{"formula": "elementary step Al(acac)(CH₃)* → Al(CH₃)* + acac* on Ru(10-11)", "case": "acac: acetylacetonate", "xc": "rev-vdW-DF2", "remark": "this method puts whole depositions too far uphill", "ΔE_rxn (species adsorbed separately) [eV]": 0.26}
{"formula": "reaction Hf(CH3)2Cp2* → Hf(CH3)Cp2* + CH3* on Hf/N-terminated HfN(100)", "xc": "optB88-vdW//rev-vdW-DF2", "remark": "this method puts whole depositions too far uphill; an adsorbed state has a lower form, perhaps behind a barrier", "ΔE_rxn (species adsorbed separately) [eV]": -0.81}
{"formula": "decomposition CH₂CCH* → CH₂C* + CH* on MoSi₂(110) (tetragonal, Mo/Si-terminated)", "xc": "optB88-vdW//rev-vdW-DF2", "remark": "not checked against measurements", "ΔE_rxn (species adsorbed separately) [eV]": -0.87}
{"formula": "reaction Mo(Cp)* → Mo(cyclo[CCHCHCHCH])* + H* on Si-terminated Mo5Si3(110)", "xc": "RPBE//rev-vdW-DF2", "remark": "this method puts whole depositions too far uphill", "ΔE_rxn (species adsorbed separately) [eV]": 0.93}
{"formula": "SiCl dissociation step on Co/Si-terminated CoSi₂(110) (SiCl(a) → Cl(a) + Si(a))", "xc": "r²SCAN+rVV10//rev-vdW-DF2", "remark": "not checked against measurements", "ΔE_rxn (species adsorbed separately) [eV]": 0.47}
{"formula": "the reaction AlFI2* → AlI2* + F* on Al-terminated NiAl(100)", "xc": "rev-vdW-DF2", "remark": "this method puts whole depositions too far uphill; an adsorbate has partly split", "ΔE_rxn (species adsorbed separately) [eV]": -0.04}
{"formula": "breakup of surface-bound CH₃CH₂CH₂CH₂ into an adsorbed CH₃CH₂CH₂CH fragment and one hydrogen adatom on the scandium/silicon-terminated (010) face of ScSi (c the shortest axis, b the longest)", "xc": "optB88-vdW//rev-vdW-DF2", "remark": "not checked against measurements", "ΔE_rxn (species adsorbed separately) [eV]": 0.70}
{"formula": "α-cristobalite SiO₂(101) surface with 4.9 single silanol groups/nm²", "case": "reaction O-Pd(acac)* + N2H4 → O-Pd(NHNH2)* + Hacac (co-reactant's ligand exchange; following O-H* + Pd(acac)2 → O-Pd(acac)* + Hacac; the grafted Pd is bonded to one O and one OH of the surface), calculated in a cell of 1.63 square nanometers", "xc": "r²SCAN+rVV10", "remark": "not checked against measurements", "reaction energy with reactants and products at infinite separation [eV]": 0.96, "reaction energy ΔE at the best site sampled, with reactants and products at infinite separation [eV]": 0.29, "ΔE_rxn from separated reactants to products still adsorbed on the surface [eV]": -0.19, "desorption energy E_des of the gaseous product [eV]": 1.15}
{"formula": "bare IrO2(110)", "case": "etch step CCl4(g) → CCl3 (on 1 Ir) + Cl (on 1 Ir), where the CCl3 is held only through its Cl, with no bond from its C to the surface (CCl4 breaking its C-Cl bond), 1.20 nm² cell", "xc": "r²SCAN+rVV10", "remark": "not checked against measurements; a far lower form of the product probably exists", "product energy with respect to the separated reactants [eV]": -1.82}
{"formula": "decomposition of adsorbed SiHF to adsorbed SiF and adsorbed H on silicon-terminated HfSi(210) (indexed with b < c < a)", "xc": "RPBE//rev-vdW-DF2", "remark": "not checked against measurements", "ΔE_rxn (species adsorbed separately) [eV]": 0.40}
{"formula": "Si₀.₅Ge₀.₅(100)(2×1) with two Cl per dimer (one on each atom)", "case": "etch step (*Si)SiCl3 → *SiCl + SiCl2(g) (SiCl2 leaving; once the site has reacted with 2 Cl2), at the Si initially bonded to Cl at 2.05, 2.05 and 2.06 Å and to Si at 2.46 Å, breaking its 2.06 Å and 2.46 Å bonds, 1.22 nm² cell", "xc": "rev-vdW-DF2//r²SCAN+rVV10", "remark": "not checked against measurements; includes the strain of a crowded layer; may include the relief of strain in an etched pit; one random arrangement of the alloy", "ΔE (adsorbed products, before desorption) [eV]": 0.54}
{"formula": "decomposition of surface-bound CH₂CH to surface-bound C₂H₂ and hydrogen adatom on Rh(100)", "xc": "optB88-vdW//rev-vdW-DF2", "remark": "not checked against measurements", "ΔE_rxn (species adsorbed separately) [eV]": -0.59}
{"formula": "Langmuir–Hinshelwood step Si₃H₈* + Cl* → SiH₃SiH₂SiH₂* + HCl* on Cl-precovered (8.7 Cl per nm²), Si-terminated NiSi₂(111)", "case": "1.15 nm² of surface per periodic cell", "xc": "r²SCAN+rVV10//rev-vdW-DF2", "remark": "not checked against measurements; the surface itself rearranges; the layer rearranges into a higher form than its reference, and a lower one may exist", "ΔE_rxn (species adsorbed separately) [eV]": 0.64}
{"formula": "clean (110) surface of InAs", "case": "reaction Sb (adatom) + As (top layer) → Sb (top layer) + As (adatom) (an adatom's exchange into the top layer), cell cross-section 1.57 nm² parallel to the surface", "xc": "rev-vdW-DF2//r²SCAN+rVV10", "remark": "not checked against measurements", "reaction energy, E(products) − E(reactants) [eV]": 0.39}
{"formula": "the reaction CH3CH(CH3)OH* → CH3CH(CH3)O* + H* on Pt(111)", "xc": "r²SCAN+rVV10//rev-vdW-DF2", "remark": "not checked against measurements", "ΔE_rxn (species adsorbed separately) [eV]": 0.13}
{"formula": "HfO₂(-111) (monoclinic, fluorinated surface, 18.3 F/nm²)", "case": "ligand transfer F* + SiH4 → H* + SiH3F, which hands H to a top Hf atom (originally bonded to 5 F and 3 O), simulation cell with a 1.31 nm² cross-section parallel to the surface", "xc": "r²SCAN+rVV10", "remark": "not checked against measurements; the product has a lower form; the starting site has a lower form; the surface is metastable, as it has a lower form", "ΔE (separated reactants → separated products) [eV]": 1.10, "desorption energy (E_des) of the gas-phase product [eV]": 0.37}
{"formula": "the reaction IrO(Cp)* → IrO* + (Cp)* on Ir(100)", "xc": "RPBE//rev-vdW-DF2", "remark": "this method puts whole depositions too far uphill; an adsorbate's ring lies on the surface, and has nearly left its metal", "ΔE_rxn (species adsorbed separately) [eV]": -1.43}
{"formula": "AlCl₃* + CuI* → AlCl₃I* + Cu* over the Al/Cu-terminated (101) face of theta-CuAl₂", "xc": "RPBE//rev-vdW-DF2", "remark": "this method puts whole depositions too far uphill", "ΔE_rxn (species adsorbed separately) [eV]": 0.76}
{"formula": "otherwise clean Ge(001)-(2×1) surface", "case": "reaction BCl2* → BCl* + Cl* (decomposition of an adsorbed fragment; the group's Cl moves to a surface Ge atom that is three or more bonds from its site, and its B atom bonds to a surface Ge atom that is bonded to its site) at neighbouring atoms of two dimers in one row (Ge-BCl2 and Ge-Cl), cell cross-section 2.56 nm² parallel to the surface", "xc": "r²SCAN+rVV10", "remark": "not checked against measurements; other bonds change too", "reaction energy, E(products) − E(reactants) [eV]": 0.22}
{"formula": "hydrogenated amorphous silicon carbide (SiC:H) with 42% H (modelled as Si40C44H60)", "case": "reaction Si-CH3 + HBr → Si-Br + CH4 of one molecule with one Si-CH3 bond, mean over 3 typical bonds", "xc": "r²SCAN on r²SCAN+rVV10 geometries", "remark": "the same calculation in r2SCAN+rVV10 missed its lab check on reaction energies; the glass is a bond-switching model", "energy of reaction (referenced to the free gas and pristine glass, with the byproduct desorbed to the gas phase, negative when favorable) [eV]": -1.19}
{"formula": "GaN(0001) (0.75 ML OH + 0.25 ML H₂O, occupying all Ga top sites)", "case": "etch step *Ga + *OH + HBr(g) → *Ga-Br + H2O(g) (HBr turning OH into H2O), simulation cell with a 1.05 nm² cross-section parallel to the surface", "xc": "r²SCAN+rVV10", "remark": "not checked against measurements; other bonds change too; the polar slab has an unscreened field; the surface is metastable, as it has a lower form", "ΔE (separated reactants → separated products) [eV]": -0.50, "reaction energy to the adsorbed products, referenced to the separated reactants, excluding desorption [eV]": -0.77}
{"formula": "reaction Zr(CH3O)(MeCp)2(CH3)* + H* → Zr(CH3O)(MeCp)2* + CH4* on Al-terminated D023-ZrAl3(110)", "xc": "RPBE//rev-vdW-DF2", "remark": "this method puts whole depositions too far uphill", "ΔE_rxn (species adsorbed separately) [eV]": -1.03}
{"formula": "decomposition of adsorbed SiHN(C(CH₃)(NCH₃))(CH₃) to adsorbed N,N'-dimethylacetamidinate and adsorbed SiH over Co(0001)", "case": "Me-amd: N,N'-dimethylacetamidinate", "xc": "rev-vdW-DF2", "remark": "not checked against measurements", "ΔE_rxn (species adsorbed separately) [eV]": -0.05}
{"formula": "SiH₃Br* → SiH₃* + Br* on Si-terminated ZrSi₂(021) (c < a < b)", "xc": "RPBE//rev-vdW-DF2", "remark": "not checked against measurements", "ΔE_rxn (species adsorbed separately) [eV]": -1.37}